Calculated properties

Sr2PI (R-3m, #166) by GGA-PBEsol (remark: without LO-TO splitting) → ω_max(Γ) 224 cm-1
BAl2As2Sb (I-4m2, #119) by GGA-PBEsol → V/N 21.5 Å³ per atom
SnSiO4 (I41/a, #88) by GGA-PBEsol → modulus of rigidity (Hill average) 73.99 GPa, aggregate Young's modulus Y (VRH) 198.2 GPa, C11 407.2 GPa, C12 184.0 GPa, C13 139.3 GPa
2H-SnS2 by PBE+D3(BJ) → B0 37 GPa; vs measured: bulk modulus 27.9 GPa
CaF2 (Fm-3m), -3% biaxial strain in the (001) plane, other dimensions held by PET-MAD-S 1.6 (machine-learned potential) → E_strained − E_unstrained 16.60 meV/atom, half-trace of the in-plane stress tensor (compression negative) -7.087 GPa
beryllium zinc sulfide BeZnS2 (P3m1, #156), +3% axial strain along [0001] at fixed cross-section by PET-OMAD-S (machine-learned potential) → E_strained − E_unstrained 8.488 meV/atom, σ (uniaxial, tension positive) 5.264 GPa
zinc-blende AlP (F-43m, #216) by PET-OMAD-S (machine-learned potential) → Tr(κL)/3 at 300 K 85.72 W/mK, κl,avg (300 K, no isotope scattering) 85.72 W/mK; vs measured: thermal conductivity 92 W/(m K) (sphalerite, 300 K)
calcium nickel fluoride CaNiF3 (Pm-3m, #221) by AM05 → theoretical bandgap energy 0.00 eV